crystal	symmetry	functional	theoretical density [g/cm^3]
Sn3Bi	Immm, orthorhombic	r²SCAN+rVV10	8.19